DFT results

Crystal, Space group, Functional, Formation enthalpy [eV/atom], experiment
LaGaGeI, P-3m1, r2SCAN+D4, -0.96, -
Nb2SiAs, P63/mmc, r2SCAN meta-GGA, -0.54, -
Ni7Ga5, Immm, r2SCAN meta-GGA, -0.34, -
B2LuO6Sc, R-3, r2SCAN meta-GGA, -3.30, -
SrCu2, P6/mmm, r2SCAN meta-GGA, -0.03, -
potassium sodium gallium phosphide K2NaGaP2, Ibam, r2SCAN+rVV10, -0.60, -
FIY, P4/nmm, rev-vdW-DF2, -2.31, -
PRb2Sb, P2_12_12_1, r2SCAN+rVV10, -0.53, -
ClNbO4, P1, r2SCAN+rVV10, -1.53, -
zinc fluoride Zn2F5, Cmmm, DFT (PBEsol), -1.93, -
BaSeO3 (barium selenite), P2_1/m, HSE06+D3, -2.04, "formation enthalpy -1040.6 kJ/mol (single crystal, 298 K)"
Cs2BrCl5, R-3m, r2SCAN+rVV10, -1.34, -
lanthanum magnesium oxide La2MgO4, Cmce, DFT-LDA, -3.50, -
RbKTe2, Pmc21, r2SCAN+rVV10, -1.02, -
α-lithium nitride, -, DFT-LDA, -0.56, "formation enthalpy -164.8 kJ/mol (hexagonal, 298 K)"
RaBaNi2O6, Pmmn, r2SCAN+U, -1.84, -
Na3Al3(BO3)4, I-43d, r2SCAN meta-GGA, -2.72, -
Li2MgH4, Imma, r2SCAN+rVV10, -0.38, -
gallium aluminum telluride GaAlTe3, Cc, r2SCAN meta-GGA, -0.47, -
thallium telluride Tl9Te7, C2/m, r2SCAN meta-GGA, -0.29, -
Bi2Br4HgSe2, P2_1/c, DFT (PBEsol), -0.52, -
stannite Cu2CdSiTe4, I-42m, r2SCAN meta-GGA, -0.23, -
CdSbSe2I, C2/m, r2SCAN+rVV10, -0.51, -
cesium potassium sodium telluride Cs2KNaTe2, Cmcm, r2SCAN meta-GGA, -1.18, -